{"compound": "FeScP", "space_group": "Pnma", "method": "r2SCAN+rVV10", "magnetic moment per atom [μB/atom]": 0.67}
{"compound": "LiZnN", "space_group": "P63mc", "method": "r2SCAN with independent particles and rev-vdW-DF2's gap", "IPA optical dielectric constant": 8.59, "polarization-dependent absorption edge shift [eV]": 1.93}
{"compound": "BeCoLaSi2", "space_group": "I4mm", "method": "r2SCAN", "ρ [g cm⁻³]": 5.47, "cohesive energy (E_coh) [eV atom⁻¹]": 4.76, "total density of states (TDOS) at EF [per eV per atom]": 0.557}
{"compound": "TiInS2", "space_group": "R-3m", "method": "PBEsol", "electron-phonon resistivity at 300 K [micro-ohm cm]": 41.5}
{"compound": "Zr2ReAg", "space_group": "P4/mmm", "method": "PBEsol", "ωln [meV]": 12.5, "intrinsic London penetration depth [nm]": 53, "clean-limit coherence length [nm]": 93, "relative width of the superconducting gap distribution on the Fermi surface [%]": 40, "λ × mean-squared phonon energy [meV²]": 168}
{"compound": "CsGaSiO4", "space_group": "P63", "method": "HSE06", "magnetic moment per atom [μB/atom]": 0.00}
{"compound": "PdSbPo", "space_group": "P213", "method": "r2SCAN+rVV10", "magnetic moment per atom [μB/atom]": 0.00}
{"compound": "Al3NbB8", "space_group": "P6/mmm", "method": "time-dependent r2SCAN", "main EELS peak energy (TDDFT) [eV]": 23.2}
{"compound": "MgLa3O", "space_group": "Pm-3m", "method": "PBEsol", "full-QHA αV/3 at 300 K (PBEsol) [10⁻⁶/K]": 11.4, "fraction of the positive contribution to thermal expansion canceled by modes with negative Grüneisen parameters at 300 K (PBEsol) [%]": 0.0, "absolute value of the thermal pressure coefficient at 300 K (PBEsol) [MPa/K]": 1.95}
{"compound": "full-Heusler TiRu2Ge", "method": "PBE", "E_f [eV atom⁻¹]": -0.68}
{"compound": "Ir3Mg4ScY2", "space_group": "P4/mbm", "method": "r2SCAN", "E_f [eV atom⁻¹]": -0.42}
{"compound": "Pd3Mg2Li4Si3", "space_group": "P3m1", "method": "r2SCAN, from the optical spectrum", "plasma frequency of the conduction electrons [eV]": 6.40}
{"compound": "BeLi5GeSi", "space_group": "P-6m2", "method": "r2SCAN", "E_f [eV atom⁻¹]": -0.22}
{"compound": "calcite-type ScBO3", "method": "r2SCAN", "directionally averaged lattice thermal conductivity κl at 300 K for a monoisotopic composition (Peierls–Boltzmann equation, r2SCAN) [W/(m·K)]": 18.13, "four-phonon contribution to the total scattering rate of heat-carrying phonons at 300 K (BTE, r2SCAN) [%]": 5}
{"compound": "PaRhBa2O6", "space_group": "Fm-3m", "method": "r2SCAN", "cell volume per atom [Å³/atom]": 14.8}
{"compound": "CuNi3O4", "space_group": "Pm-3m", "method": "r2SCAN", "E_f [eV atom⁻¹]": -1.02}
{"compound": "NbTa2N3S3", "space_group": "P-1", "method": "r2SCAN", "E_f [eV atom⁻¹]": -1.13}
{"compound": "Sc4PbCBi", "space_group": "I4mm", "method": "linear response in r2SCAN", "electron-phonon coupling constant λ (r2SCAN)": 0.28}
{"compound": "AlZnTl2Te5", "space_group": "Imm2", "method": "r2SCAN+rVV10", "energy relative to competing phases [meV/atom]": 76, "total density of states (TDOS) at EF [per eV per atom]": 0.11}
{"compound": "Ti2MgO2", "space_group": "R-3m", "method": "r2SCAN", "magnetic moment per atom [μB/atom]": 0.00}
{"compound": "Zn3Ni3Li4", "space_group": "R3m", "method": "PET-OMat, quasi-harmonic to first order (on a structure that the potential relaxed and DFT didn't)", "αL (directional avg., 300 K, ML potential) [10⁻⁶/K]": 22.8, "average Grüneisen parameter at 300 K from a machine-learning potential": 1.64, "a-axis CTE at 300 K (MLIP) [10⁻⁶/K]": 22.2, "αb (300 K, MLIP) [10⁻⁶/K]": 22.2, "coefficient of linear thermal expansion parallel to c at 300 K (machine learning force field) [10⁻⁶/K]": 24.1}
{"compound": "CuNiO2", "space_group": "C2/m", "method": "r2SCAN+U", "E_f [eV atom⁻¹]": -1.01}
{"compound": "kesterite CdCu2GeS4", "space_group": "I-4", "method": "Pollmann-Büttner model on r2SCAN, with the ions' screening", "direct excitonic binding energy corrected for screening by lattice polarization [eV]": 0.0120, "direct-exciton radius r_exc including lattice polarization [Å]": 53.3}
{"compound": "Ag2ZnP2O7", "space_group": "P42/mnm", "method": "r2SCAN with independent particles and HSE06's gap, at 589 nm", "double refraction at 589 nm (if that is longer than the direct-gap wavelength)": 0.013, "refractive index n at 589 nm (below the direct band gap)": 1.73}